| Compound | Symmetry | System | Method | Remark | Result |
|---|---|---|---|---|---|
| gaseous c-C4H7F | - | name: fluorocyclobutane | binary-encounter-Bethe (BEB) theory on G0W0 levels//ωB97X-D3(BJ) | this method missed its lab check | maximum total electron-impact ionization cross section 11.3 Å² |
| monoclinic Ga2O3 | - | iron–lithium defect pair (Fe_Ga–Li_i), charge +1, spin 5/2, on the Ga site with 6 O at a mean 2.00 Å, about C1 symmetry, nucleus: O with 3 Ga at 1.87 to 2.08 Å and 1 Fe at 2.11 Å, 2.11 Å from the atom with the most spin | DFT-HSE06 | - | isotropic part of the ¹⁷O hyperfine tensor -9.87 MHz; ¹⁷O dipolar hyperfine coupling T (A∥ = a_iso + 2T) -2.82 MHz; oxygen-17 quadrupole coupling constant (QCC) -2.54 MHz; asymmetry of the EFG tensor 0.32; net spin within the atom's Voronoi cell 0.078 electrons; local s-channel spin population (PAW-sphere projection) 0.006 electrons |
| amorphous In-Zn oxide (In:Zn = 1:5) | - | O atom (bonded to 4 Zn; 2.93 Å from the defect) at an O vacancy holding two H (charge 0; as two H on metals; the missing O was bonded to 4 Zn; nearest metals Zn at 1.9 Å, Zn at 1.9 Å, Zn at 2.3 Å, Zn at 2.4 Å and Zn at 3.1 Å) | DFT-r2SCAN | not checked against measurements; a learned potential made the glass; with the core hole its sign may differ | ΔEB(O 1s, initial state) with respect to the pristine-film O average 0.33 eV; initial-state O 1s core-level binding energy shift relative to the same atom in the defect-free structure 0.36 eV |
| (110) face of rutile TiO2 without adsorbates | - | ligand transfer O* + Hhfac → O-H* + hfac*, which hands hfac to a top Ti atom (originally bonded to 5 O), in-plane supercell area: 1.15 nm2 | r2SCAN+rVV10 | sensitive to the slab's thickness | atomic charge of the reacting Ti atom at the transition state from Bader analysis 2.37 e; atomic charge of the reacting H atom at the transition state from Bader analysis 0.66 e |
| one N2 molecule on free-standing pristine graphene | - | - | rev-vdW-DF2 on r2SCAN+rVV10 geometries | r2SCAN+rVV10 missed its lab check on the few such cases measured | adsorption energy E_ads in the physisorbed state (negative when bound) -0.117 eV |
| a shorted capacitor of wurtzite Al0.67Sc0.33N (0001) between Ru(0001) electrodes | - | 8 cation planes thick, ordered alloy with zigzag chains of the rarer cation, hcp Ru strained to fit the film, abrupt single-domain model, with 1/3 N removed for each outermost cation at its top interface | PBEsol with a finer k-mesh on r2SCAN+rVV10 geometries | not checked against measurements | energy asymmetry between the polar states, E(Pup) − E(P_down) 0.47 J m-2 |
| Ru | P63/mmc, No. 194 | free-standing 2.99 nm thick (0001) film, 14 atomic layers thick, top surface covered by an ordered hydrogen overlayer at 7.9 atoms nm⁻², T = 300 K, current ∥ [1-100] | RPBE on rescaled r2SCAN geometries | not checked against measurements | width-normalised ballistic conductance for a chemical potential shift of -0.2 eV 50.6 G₀/nm; width-normalised ballistic conductance for a chemical potential shift of -0.1 eV 52.0 G₀/nm; width-normalised ballistic conductance for a chemical potential shift of +0.1 eV 54.6 G₀/nm; width-normalised ballistic conductance for a chemical potential shift of +0.2 eV 54.6 G₀/nm |
| hydroxylated m-ZrO2(-111) surface at a bridging OH coverage of 4.5 nm⁻² | - | band of the symmetric Mo-O stretch of O bonded to Mo and Zr (one mode per cell) at the reacting site after the step O-H* + MoO2Cl2 → O-MoO2Cl* + HCl, slab model with a cell area of 1.3 nm² | rev-vdW-DF2 | such values missed their lab check in r2SCAN+rVV10; the product may have lower forms | vibrational frequency in the harmonic approximation 850 cm⁻¹ |
| Si3N4 | - | recoiling N atom, β-Si3N4 structure, on a threefold axis, bonded to 3 Si, 182-atom cell at 0 K, kicked about 3° off the line of one of its bonds, towards that neighbour, 3° from pointing at a bonded neighbour, 87° from the c axis, on a line that passes 0.1 Å from the Si atom 1.7 Å ahead, one trajectory after a recoil of 51.4 eV | DFT-r2SCAN | not checked against measurements | trajectory maximum of E_pot − E_pot(perfect crystal) 41.10 eV |
| wurtzite Al0.75Sc0.25N with 4.17% Hf on the cation sublattice and 4.17% C on the anion sublattice | - | stress-free, single Al34Sc12Hf2C2N46 special quasirandom structure, lowest-barrier path found without constraints for polarization reversal in 48 formula units | DFT (LDA) | not checked against measurements | ferroelectric switching energy barrier 59.0 meV per formula unit |
| amorphous InGaZnO_x (In/Ga/Zn molar ratio 4/1/1) | - | Ga atom (bonded to 5 O; 3.70 Å from the defect) at interstitial H (charge -1; as a hydroxyl; nearest metals In at 2.5 Å, In at 2.5 Å, Zn at 2.5 Å, In at 2.8 Å and In at 3.0 Å) | DFT-r2SCAN | not checked against measurements; a learned potential made the glass; metals trap two of the electrons, and in HSE06 such forms are almost never as stable as charge +1; includes a lasting rearrangement of the glass; without the cell's charged background, about 0.2 eV higher per unit of positive charge; with the core hole its sign may differ | ΔEB(Ga 1s, initial state) with respect to the pristine-film Ga average -0.16 eV; initial-state Ga 1s core-level binding energy shift relative to the same atom in the defect-free structure 0.12 eV |
| As substituting for Si near the interface between Si4O5N2 and Si(001) | - | site in the amorphous Si4O5N2 film, 1.6 Å off interface 2, bonds to 1 nitrogen and 3 oxygen | HISS | one site in one model; shallow levels aren't counted; includes a wider rearrangement of the stack | equilibrium charge state at EF = E_VBM of Si 1 e; defect charge state with the Fermi level at the Si conduction band edge 0.00 e |